Compound & Symmetry & System & Functional & Remark & Result \\
\hline
RhIn$_{3}$ & P4$_{2}$/mnm & positive charge carriers (holes) & r2SCAN+SOC & The undoped crystal's own electrons and holes change the coefficient by 10 μV/K or more up to 10²¹ per cm³ at 300 K, up to 10²¹ at 600 K and up to 10²¹ at 900 K, and the second set's often at heavier doping and lower temperature too. Those values, of which some even have their sign reversed, hang on the overlap, and on giving electrons and holes the same relaxation time. HSE06 gives these bands no gap & Seebeck coefficient at 600 K (doping 1e+18 per cm³) -7 μV/K; Seebeck coefficient at 600 K (doping 1e+19 per cm³) -7 μV/K; Seebeck coefficient at 600 K (doping 1e+20 per cm³) -7 μV/K; Seebeck coefficient at 600 K (doping 1e+21 per cm³) -14 μV/K \\
strontium vanadate fluorapatite (Sr$_{5}$V$_{3}$O$_{12}$F) & - & - & r2SCAN meta-GGA & without LO-TO splitting & highest zone-center phonon frequency 907 cm-1 \\
La$_{2}$Au$_{3}$GaAl$_{4}$ & P$\bar{4}$m2 & - & r2SCAN meta-GGA & - & plasma energy 4.8 eV; root mean square Fermi speed 0.72 ×10⁶ m/s; states of both spins at Fermi level 0.35 per eV per atom; electron phonon coupling lambda 0.36; transport electron phonon coupling 0.37; phonon energy below which half of the transport coupling lies 11 meV \\
AgCuIn$_{2}$Te$_{4}$ & I$\bar{4}$2m & positive charge carriers (holes) & r2SCAN+SOC & The undoped crystal's own electrons and holes change the coefficient by 10 μV/K or more up to 10¹⁸ per cm³ at 300 K, up to 10¹⁹ at 600 K and up to 10²⁰ at 900 K, and the second set's often at heavier doping and lower temperature too. Those values, of which some even have their sign reversed, hang on the gap, and on giving electrons and holes the same relaxation time. r2SCAN usually makes a gap too narrow. HSE06 gives these bands a gap of 0.52 eV & Seebeck coefficient at 300 K (doping 1e+18 per cm³) 200 μV/K; Seebeck coefficient at 300 K (doping 1e+19 per cm³) 240 μV/K; Seebeck coefficient at 300 K (doping 1e+20 per cm³) 95 μV/K; Seebeck coefficient at 300 K (doping 1e+21 per cm³) 31 μV/K \\
YAgO$_{2}$ & P6$_{3}$/mmc & - & r2SCAN meta-GGA & - & rms displacement at 298 K (Ag, c) 0.078 Å; rms displacement at 298 K (Ag, perpendicular to c) 0.157 Å; rms displacement at 298 K (Y, c) 0.106 Å; rms displacement at 298 K (Y, perpendicular to c) 0.068 Å; rms displacement at 298 K (O, c) 0.083 Å; rms displacement at 298 K (O, perpendicular to c) 0.089 Å \\
NaBa$_{3}$TaS$_{6}$ & R$\bar{3}$c & - & r2SCAN+rVV10 & - & rms displacement along one axis at 0 K (Na) 0.071 Å; rms displacement along one axis at 0 K (Ba) 0.040 Å; rms displacement along one axis at 0 K (Ta) 0.034 Å; rms displacement along one axis at 0 K (S) 0.054 Å \\
beta-gallium oxide hydroxide & Pmn2$_{1}$ & at 600 kelvin & r2SCAN meta-GGA & - & frequency below which heat is carried in 100 nm grains (50%) 127 cm-1; frequency below which heat is carried in 100 nm grains (90%) 360 cm-1 \\
SrLaAgTe$_{2}$S & Cmcm & - & r2SCAN+SOC & - & undoped conductivity over relaxation time (a, 600 K) 8.2e-05 ×10¹⁸ per Ω m s; undoped conductivity over relaxation time (a, 900 K) 0.0066 ×10¹⁸ per Ω m s; undoped conductivity over relaxation time (b, 600 K) 5.1e-05 ×10¹⁸ per Ω m s; undoped conductivity over relaxation time (b, 900 K) 0.0040 ×10¹⁸ per Ω m s; undoped conductivity over relaxation time (c, 600 K) 2.4e-05 ×10¹⁸ per Ω m s; undoped conductivity over relaxation time (c, 900 K) 0.0018 ×10¹⁸ per Ω m s \\
heazlewoodite (trinickel disulphide) & - & - & r2SCAN meta-GGA & - & percent change of axes for 1 percent of volume (a) 0.30; percent change of axes for 1 percent of volume (c) 0.39 \\
FeInTeO6 & P42nm & at 300 K & r2SCAN+U & - & lattice thermal conductivity within one 100 nm grain (a) 8.5 W/(m K); lattice thermal conductivity within one 100 nm grain (b) 8.5 W/(m K); lattice thermal conductivity within one 100 nm grain (c) 7.0 W/(m K) \\
ScInIrO$_{6}$ & P$\bar{3}$1c & at 300 kelvin & r2SCAN meta-GGA & - & lattice thermal conductivity within one 100 nm grain (a) 5.7 W/(m K); lattice thermal conductivity within one 100 nm grain (b) 5.7 W/(m K); lattice thermal conductivity within one 100 nm grain (c) 5.1 W/(m K) \\
Cu2HgIn2S5 & Cm & - & r2SCAN+SOC & The undoped crystal's own electrons and holes change the coefficient by 10 μV/K or more up to 10¹⁹ per cm³ at 300 K, up to 10²⁰ at 600 K and up to 10²⁰ at 900 K, and the second set's often at heavier doping and lower temperature too. Those values, of which some even have their sign reversed, hang on the gap, and on giving electrons and holes the same relaxation time. r2SCAN usually makes a gap too narrow. HSE06 gives these bands a gap of 0.75 eV & undoped Seebeck coefficient (best conducting, 300 K) 28 μV/K; undoped Seebeck coefficient (best conducting, 600 K) 23 μV/K; undoped Seebeck coefficient (best conducting, 900 K) 11 μV/K; undoped Seebeck coefficient (second, 300 K) -78 μV/K; undoped Seebeck coefficient (second, 600 K) -84 μV/K; undoped Seebeck coefficient (second, 900 K) -87 μV/K \\
Ca3Zr2SnN6 & C2/m & at 300 K & r2SCAN meta-GGA & - & median free path (heat carriers) 49 nm; median speed (heat carriers) 4.1 km/s; median lifetime (heat carriers) 11 ps \\
HoBi$_{2}$O$_{4}$Br & P4/mmm & positive charge carriers (holes) & HSE06 hybrid DFT & - & highest power factor over relaxation time (300 K) 11 ×10¹⁰ W/(m K² s); highest power factor over relaxation time (600 K) 35 ×10¹⁰ W/(m K² s); highest power factor over relaxation time (900 K) 56 ×10¹⁰ W/(m K² s) \\
Ag2MnSiSe4 & Pmn21 & - & r2SCAN+rVV10 & - & rms displacement at 298 K (Ag, a) 0.237 Å; rms displacement at 298 K (Ag, b) 0.190 Å; rms displacement at 298 K (Ag, c) 0.175 Å; rms displacement at 298 K (Mn, a) 0.145 Å; rms displacement at 298 K (Mn, b) 0.161 Å; rms displacement at 298 K (Mn, c) 0.156 Å \\
Ba$_{2}$Hf$_{3}$S$_{8}$ & C2/m & at 300 kelvin & r2SCAN+rVV10 & - & lattice thermal conductivity 2.9 W/(m K); isotopically pure lattice thermal conductivity 2.9 W/(m K); lattice thermal conductivity in 100 nm grains 1.8 W/(m K); lattice thermal diffusivity 2.1 mm²/s; isochoric heat capacity 1.42 MJ/(m³ K); heat capacity weighted anharmonic linewidth percent of frequency 2.2 \\